Calculated properties

compound, space group, case, functional, remark, result
tetragonal ordered PbZr0.5Ti0.5O3, P4/mmm, -, QSGW, -, calculated E_gap 3.26 eV
monoclinic ordered GeS0.25Se0.25Te0.5, C2/m, -, AM05, -, enthalpy of formation -0.18 eV per atom
rhombohedral SnCd4Se4Te, R3m, "(0001) biaxial strain, ε = +2.4%", r2SCAN, -, atomic volume 25.4 Å³/atom
rhombohedral YSiO, R-3m, -, PBE0-1/3, -, energy at which optical absorption first reaches 10 per micrometre 3.249 eV; optical reflectivity at a wavelength of 589 nm 24.45 %; real refractive index (589 nm) 2.956; absorption index k at 589 nm 0.000; real refractive index (193 nm) 2.282; absorption index k at 193 nm 2.625
TaMnNiRh, I-4m2, -, HSE06, doubtful: it relaxed to a cell whose proportions differ from the given one's by over 8%, enthalpy of formation -0.39 eV per atom
AgNi2IO6, R3, -, r2SCAN, not the ground state, Voigt–Reuss–Hill shear modulus 42.12 GPa; Young's modulus (Voigt–Reuss–Hill average) 115.0 GPa; stiffness matrix element C11 233.3 GPa; stiffness matrix element C12 127.5 GPa; stiffness matrix element C13 93.75 GPa; stiffness matrix element C33 194.0 GPa
trigonal MgCuS2, P3m1, -, PET-MAD-S 1.6 (machine-learned potential), -, Voigt–Reuss–Hill shear modulus 18.06 GPa; Young's modulus (Voigt–Reuss–Hill average) 49.61 GPa; stiffness matrix element C11 89.28 GPa; stiffness matrix element C12 54.57 GPa; stiffness matrix element C13 46.70 GPa; stiffness matrix element C33 116.7 GPa
monoclinic Ge5Si4C3, Pm, -, SevenNet-0 (machine-learned potential), -, bulk modulus B 62 GPa
rhombohedral In3GaAl3P7, R3m, -, BEEF-vdW, doubtful: it includes the strain energy of another functional's geometry, enthalpy of formation -0.40 eV per atom
V4IrNi3, R-3m, -, r2SCAN, doubtful, atomic volume 12.6 Å³/atom
trigonal TiPtSe2Te2, P-3m1, -, r2SCAN+rVV10, -, crystallographic density D_x 7.485 g cm⁻³; average nearest-neighbor distance ⟨d_NN⟩ 2.642 Å; length of lattice vector a 3.752 Å; lattice constant c 11.94 Å; average distance from the Ti site to its 6 nearest neighbors 2.763 Å
tetragonal CoRu3Cu4, P4mm, -, HSE06, -, density of states within about 0.2 eV of the Fermi energy 0.462 states/eV per atom
NbMoN2, P-3m1, -, PBEsol, -, calculated E_gap 0.00 eV
Ba2TiTaO6, Fm-3m, at 4.5 GPa, HSE06, -, density of states within about 0.2 eV of the Fermi energy 0.162 states/eV per atom
BaSrSnS4, I4mm, -, SevenNet-l3i5 (machine-learned potential), -, wavenumber of the lowest-lying optical phonon at the Brillouin zone centre (negative if imaginary) -48.91 cm⁻¹
trigonal Sr3Fe2PbO9, P-3m1, -, PBEsol, -, net magnetization 0.44 μB per atom
rhombohedral CuAgIrBr6, R3, -, r2SCAN+D3(BJ), -, net magnetization 0.11 μB per atom
1T-palladium diselenide, -, +1% [1-100] uniaxial strain, LDA, -, density of states within about 0.2 eV of the Fermi energy 0.403 states/eV per atom; mean carrier speed at the Fermi energy 5.771 10⁵ m/s; strain energy 0.544 meV/atom; uniaxial stress (tension positive) 1.002 GPa
tetragonal Ti4TaAl5, P4/mmm, "(001) biaxial strain, ε = +1.6%", r2SCAN, -, atomic volume 16.4 Å³/atom
CrW3C2N2, P3m1, -, r2SCAN+rVV10, -, atomic volume 9.7 Å³/atom
monoclinic Sr2SiH8, C2/m, -, OFR2, doubtful, orientationally averaged effective hole mass (harmonic average) 2.464 m_0
monoclinic Ba2BiAsO2Te3, Cm, -, PBEsol, -, enthalpy of formation -1.39 eV per atom
monoclinic Zn3Hg3Se5Te, C2/m, in the Zn3Sn3Se5Te lattice, r2SCAN, -, density of states within about 0.4 eV of the Fermi energy 0.260 states/eV per atom
tetragonal ordered Sr0.5Ca0.5MgCu2, P4/mmm, -, OFR2, -, density of states within about 0.4 eV of the Fermi energy 0.432 states/eV per atom
urea (CH4N2O), P-421m, -, r2SCAN+D3(BJ), -, effective mass of electrons 0.76 m_0
orthorhombic CoPtPd2, Pmmm, -, HSE06, -, density of states within about 0.2 eV of the Fermi energy 0.455 states/eV per atom; DOS spin polarization near E_F -43.10 %; Voigt–Reuss–Hill shear modulus 58.22 GPa; Young's modulus (Voigt–Reuss–Hill average) 157.8 GPa; maximum spin magnetic moment on a single atom 2.548 μB; Poisson's ratio (Hill) 0.355
orthorhombic ordered Hg0.75Zn0.25Te, Amm2, -, Stillinger-Weber (force field), -, wavenumber of the lowest-lying optical phonon at the Brillouin zone centre (negative if imaginary) 39.60 cm⁻¹
LuAgSe2, P-421m, -, LDA, doubtful: it includes the strain energy of another functional's geometry, enthalpy of formation -1.15 eV per atom
triclinic C18H4Cl4As4S4, P-1, -, HSE06+D3(BJ), -, "calculated direct gap E_g,dir 1.607 eV"
rhombohedral BaLa2Ir, R-3m, "(0001) biaxial strain, ε = -0.5%", vdW-DF-cx, doubtful, mean carrier speed at the Fermi energy 3.010 10⁵ m/s
LiTaPtZn, F-43m, -, HSE12s, -, "calculated direct gap E_g,dir 1.756 eV; orientationally averaged effective hole mass (harmonic average) 0.368 m_0"
monoclinic PNO2F6, C2/m, -, HSE06+D3(BJ), -, calculated E_gap 5.65 eV